First-principles data

β-Si$_{3}$N$_{4}$(0001) with surface densities of 6.0 nm⁻² for NH$_{2}$ and 6.0 nm⁻² for NH, band of the antisymmetric C-H stretch of CH3 bonded to N (the lower in wavenumber of 2 such; one mode per cell) at the reacting site after the step N-H* + SiMe2(NMe2)2 → N-SiMe(NMe2)2* + CH4, cell area 1.5 nm² / r2SCAN+rVV10 (remark: the product may have lower forms) / mean bond distance of the stretching bonds: 1.099 Å / k$_{∥}$ (Cartesian, interatomic, along the bond): 27.7 eV/Å²
hexagonal Ru [P6$_{3}$/mmc, #194], suspended (0001)-oriented film, 1.07 nm in thickness,, 5-monolayer film, J ∥ [1$\bar{1}$00], 300 K / PBEsol + non-self-consistent spin-orbit coupling on rescaled r2SCAN geometries (remark: not checked against measurements) / width-normalised Sharvin conductance G$_{Sh}$/W: 24.2 G₀/nm / conductance per unit cross-section in the ballistic limit: 1.77 ×10¹⁵ S/m² / bulk-normalized ballistic conductance per area: 1.26 / ratio of electrical conductivity to that of the bulk for a common constant relaxation time: 1.02
monoclinic HfO$_{2}$, hafnium–oxygen divacancy ($\mathrm{V_{Hf}}$–$\mathrm{V_{O}}$), charge -3, spin 1/2, on the O site with 3 Hf at a mean 2.08 Å, about C1 symmetry, nucleus: O with 3 Hf at 2.05 to 2.11 Å, 2.11 Å from the atom with the most spin / r2SCAN on HSE06 geometries / quadrupolar coupling constant χ of oxygen-17: -1.05 MHz / spin density integrated over the atom's Voronoi cell: 0.061 electrons
Ge(100)-(2×1), with one OH and one H on each dimer, and every OH on the same side of the row, band of the umbrella of CH3 bonded to C (mixed with the wag of CH2 bonded to C and N; 3 modes per cell) at the reacting site after the step O-H* + Hf(NEtMe)4 → O-Hf(NEtMe)3* + HNEtMe, 1.3 nm² cell / r2SCAN+rVV10 (remark: the product may have lower forms) / ν̃_harm of the band's lowest-wavenumber component: 1377 cm-1 / harmonic wave number of the uppermost mode in the band: 1397 cm-1 / ω$_{harm}$ for an E-field along the surface normal: 1394 cm-1 / ν̃_harm for in-plane polarised light: 1385 cm-1
aqueous C3H5N2⁺, singlet, protonated at ring N ×2; ligand, in any protonation state: pyrazole / B3LYP-D4/C-PCM with no outer waters / highest harmonic vibrational frequency: 3569 cm-1
one oxygen atom on defect-free free-standing single-layer hexagonal BN / transition-state theory on rev-vdW-DF2 on r2SCAN+rVV10 geometries (remark: not checked against measurements; bonds of the sheet break open; the atom probably desorbs more easily than it passes; rough, by a factor of ten or more; no tunnelling) / common logarithm of the rate per second of passage over the barrier through the sheet, from where it lands, at 25 °C: -47.7 / common logarithm of the rate per second of passage over the barrier through the sheet, from where it lands, at 400 °C: -13.9
substitutional F at the O site in amorphous InGaZnO$_{4}$ quenched at 270 K/ps, site: O, original bond lengths: O–Zn 1.87 and 1.98 Å, O–In 2.08 and 2.22 Å / HSE06 (relaxed in HSE06) (remark: a learned potential made the glass; not checked against measurements; one site in one model) / ΔE$_{rxn}$ of O vacancy filling (½F$_{2}$ reference, charge 0 → +1, E$_{F}$ = E$_{C}$, negative when favored): -4.15 eV / ΔE$_{rxn}$ of O vacancy filling (½F$_{2}$ reference, charge +2 → +1, E$_{F}$ = E$_{C}$, negative when favored): -4.91 eV
a shorted capacitor of polar (Pca21) Hf0.5Zr0.5O2 (001) between Si-ended CoSi2(001) electrodes, 10 cation planes thick, ordered alloy, fluorite-type CoSi2 strained to fit the film, abrupt single-domain model, polarization counted from cubic fluorite / TASK on r2SCAN+rVV10 geometries (remark: the same calculation in r2SCAN+rVV10 missed its lab check; the electrode is strained by up to 5.1%; includes any change in the interface's bonding) / change in electron Schottky barrier height on polarization reversal (P away from minus toward the electrode): 0.01 eV
w-GaN:Y with Y at 8.33% of cation sites, (0001) film, +1% biaxial strain, one Ga$_{44}$Y$_{4}$N$_{48}$ SQS / r2SCAN+rVV10 (remark: this method missed its lab check) / in-plane optical dielectric constant (perpendicular to c): 5.66 / ε$_{∞}$ parallel to c: 5.74
hexagonal Nb$_{3}$Te$_{4}$ [P6$_{3}$/m, #176], DFT-r2SCAN optimised crystal structure / LAK (remark: without dispersion, so weakly bound layers or chains may lie too far apart) / average Fermi velocity: 2.79 ×10⁵ m/s
gas-phase reaction ScBr3 + H2O → ScBr2(OH) + HBr / CCSD(T)//PBE0-D3(BJ) (remark: not checked against measurements; the saddle lies below the separated products; the reactants first form a complex; the barrier from the reactants' complex may be much higher) / enthalpy of activation at 298 K (one step, relative to separated reactants): -32.0 kJ mol⁻¹
reaction TaCl$_{5}$* + Al* → TaCl$_{4}$* + AlCl* on Al-terminated Al$_{3}$Ta(110) / harmonic transition-state theory on r2SCAN+rVV10//rev-vdW-DF2 (remark: the same calculation in rev-vdW-DF2 missed its lab check on barriers; the program warned about an electronic state; a lower path, on which other bonds change too, may exist) / log10(k$_{rev}$/s⁻¹) at 300 °C, per site at unit coverages: -2.8
pristine Cu$_{2}$O(111), ordered monolayer of the carboxylic acid C5H10O2 (R-COOH → RCOO* + H*, R = butyl, H* on a surface anion), coverage 4.84 molecules nm⁻², 3 per surface cell / rev-vdW-DF2 (remark: a non-stoichiometric surface may be more stable; not every molecule is bonded to the surface; protons moved, so the layer isn't quite the equation's product; includes a rearrangement of the surface) / number of tail bonds in the gauche conformation: 0 per cell / average number of bonds to the surface: 1 per molecule / mean bonding distance between oxygen in the molecule and copper in the surface: 2.01 Å
amorphous In-Ga-Zn oxide (In:Ga:Zn = 2:1:2), O atom (bonded to 1 In, 1 Ga and 2 Zn at 1.89 to 2.21 Å), defect-free, quenched sample 2 / LAK on r2SCAN geometries (remark: such values missed their lab check; a learned potential made the glass) / ¹⁷O C_Q: 2.12 MHz
reaction Ir(chd)* + O* → Ir* + cyclo[CH(O)CHCH2CH2CHCH]* on Ir(111), chd: 1,3-cyclohexadiene / RPBE//rev-vdW-DF2 (remark: the saddle is only one stage's, and another may be higher; a much lower path may exist; DFT didn't follow the whole path) / activation energy relative to the separately adsorbed reactants: 3.03 eV
isolated Be⁰–Mn⁰ atom pair, lowest electronic state found, relative to the separated-atom limit / scalar-relativistic CCSD(T) (remark: not checked against measurements) / energy relative to the separated atoms at R = 0.35 Å: 617.8 eV / energy relative to the separated atoms at R = 0.4 Å: 439.3 eV / energy relative to the separated atoms at R = 0.45 Å: 323.4 eV / energy relative to the separated atoms at R = 0.5 Å: 244.0 eV / energy relative to the separated atoms at R = 0.6 Å: 142.7 eV / energy relative to the separated atoms at R = 0.7 Å: 83.36 eV
reaction MoH2Cp2* → MoH2(Cp)* + (Cp)* on Mo(110) precovered with 6.8 O per nm², surface cell area 1.75 nm² / RPBE//rev-vdW-DF2 / activation barrier relative to the adsorbed reactant: 0.23 eV / transition-state energy relative to the gas-phase reactant: -0.50 eV
h-BN, calcium on the boron site ($\mathrm{Ca_{B}}$), Δμ$_{i}$ = 0 for all elements, relative to the elemental phases / rev-vdW-DF2 with HSE06 band edges (remark: not converged with the cell's size; not checked against measurements) / defect formation energy at mid-gap: 5.08 eV / lowest-formation-energy charge state at midgap: -1 e
aqueous cleavage of the Si-O bond of Si(CH3)3-OSi(OH)3 (a cluster model of a silylated oxide or low-k film) by H3PO4, with 3 extra water molecules treated explicitly, 1 mol L⁻¹ etchant, direct pathway involving no adduct / PBE0-D3(BJ)/SMD//B3LYP-D4 (remark: this method missed its lab check) / Gibbs free energy of activation ΔG‡ at 25 °C for the greatest climb from the reactants or any previously reached minimum: 107.2 kJ mol⁻¹ / per-bond log10 TST rate (rate in s⁻¹) for 1 M etchant at T = 25 °C: -6.0
amorphous In-Ga-Zn oxide (In:Ga:Zn = 1:4:1), O atom (bonded to 1 In and 2 Ga; 1.86 Å from the defect) at an O vacancy holding two H (charge +2; as one H on metal and a hydroxyl; the missing O was bonded to 1 In and 2 Ga; nearest metals Ga at 1.6 Å, Ga at 2.0 Å, In at 2.6 Å, Ga at 3.2 Å and Ga at 3.3 Å) / HSE06 on r2SCAN geometries (remark: such values missed their lab check; a learned potential made the glass) / ¹⁷O C_Q: 5.14 MHz
free-standing (101) slab of polar orthorhombic (Pca21) ZrO$_{2}$ with 8 cation layers, polar axis [001], F-substituted surfaces, 3 O per 37 Å² on each face exchanged for 2 F apiece / LDA on r2SCAN+rVV10 geometries (remark: not checked against measurements; it may have no barrier to the lower form; only metastable) / electron potential energy in vacuum outside the positive polar surface minus that outside the negative one: -0.97 eV
Co/Si-terminated CoSi(100) with one Si atom in the outermost plane replaced by Al / BEEF-vdW on rescaled rev-vdW-DF2 geometries (remark: the same calculation in rev-vdW-DF2 missed its lab check on pure metals; the clean slab may be magnetic) / substitution energy E$_{sub}$ (Al on the Si site, elemental solid reference states): 0.18 eV
Y,Ga-codoped polar orthorhombic (Pca2_1) ZrO$_{2}$ with Y on 3.12% and Ga on 3.12% of the cation sites and compensating vacancies on 1.56% of the O sites, σ = 0, Zr$_{30}$YGaO$_{63}$ SQS (one configuration), monodomain, direction 1 = longest axis, direction 3 = +P defined from the fluorite structure / DFT (PBEsol) (remark: not checked against measurements) / piezo coefficient d33: -2.0 pm/V / piezo coefficient d31: -1.1 pm/V / piezo coefficient d32: -3.1 pm/V / piezo coefficient d15: -1.9 pm/V / piezo coefficient d24: 12.0 pm/V / thin-film piezoelectric coefficient d33,f along c, substrate-clamped: -3.41 pm/V
splitting of Si$_{3}$H$_{8}$* into SiH$_{3}$SiH$_{2}$* + SiH$_{3}$* on the mixed cobalt/silicon-terminated CoSi$_{2}$(110) surface / harmonic transition-state theory on r2SCAN+rVV10//rev-vdW-DF2 (remark: the same calculation in rev-vdW-DF2 missed its lab check on barriers; a bond is so stretched that an adsorbate may be little more than its pieces; a lower path, on which other bonds change too, may exist; it probably has a faster way to split; only an estimate, as no saddle converged; a reactant or product has no intact minimum) / log10(k$_{rev}$/s⁻¹) at 300 °C, per site at unit coverages: -12.1